low-density amorphous InGaZnO₄ (5.53 g/cm³), O atom (bonded to 2 Ga and 2 Zn; to 2 Ga and 1 Zn without the defect; 3.76 Å from the defect) at interstitial H (charge +1; as a hydroxyl; nearest metals In at 2.5 Å, Zn at 2.6 Å, Zn at 2.8 Å, Ga at 2.9 Å and Zn at 3.2 Å) by HSE06 on r2SCAN geometries (remark: such values missed their lab check; a learned potential made the glass) -> ¹⁷O quadrupolar coupling constant C_Q 4.16 MHz
Si₃H₈/C54-TiSi₂(111) (Si-terminated, Si precoverage 8.8 nm⁻²), slab cell with a surface area of 1.36 nm² by rev-vdW-DF2 -> d_Si–H of the adsorbed species 1.50 Å, intramolecular Si–Si bond length of the adsorbed species 2.35 Å
TiO₂ (rutile), (110) film strained 50% of the way to the lattice of RhO2, space group Ima2, the ideal rutile cell's axes a ≤ b by r2SCAN+rVV10 (remark: this method missed its lab check; functionals disagree on how polar it is; r2SCAN+rVV10 missed a lab check of how strain shifts anatase's soft mode; undoped rutile TiO2 comes out much too soft) -> soft-mode wavenumber along a 106 cm^-1, frequency of the soft mode polarized along b 106 cm^-1, soft TO mode frequency for E ∥ c 23 cm^-1, soft-mode fraction of the ionic dielectric tensor component ε_ion,aa 0.52, relative contribution of the soft mode to the lattice dielectric constant along b 0.52, relative contribution of the soft mode to the lattice dielectric constant along c 0.94
Al self-diffusion along the Σ19 (331)[1-10] symmetric tilt grain boundary in fcc Al by PBEsol (remark: the same calculation in r2SCAN missed its lab check; may depend on the cell's width) -> E_m^SIA along [11-6] for Al 0.55 eV